interstitial H in amorphous In2O3 (in cells of 150 atoms), 150-atom cell, configuration 1 | HSE06 (relaxed in HSE06) (remark: a learned potential made the glass; the activation energy is too high, to judge by measurements on In-Ga-Zn oxides) | long-range migration barrier from the deepest site (charge +1) 1.28 eV
interstitial H in amorphous InGaZnO4 of low density (5.53 g/cm³), 168-atom sample no. 2 | HISS (remark: a learned potential made the glass; the activation energy is too high, to judge by measurements) | long-range migration barrier from the deepest site (charge +1) 1.32 eV
interstitial H in amorphous In-Sn oxide (In:Sn = 5:1), mean over samples | DFT-HSE06 (remark: a learned potential made the glass; the activation energy is too high, to judge by measurements on In-Ga-Zn oxides) | long-range migration barrier from the deepest site (charge +1) 1.41 eV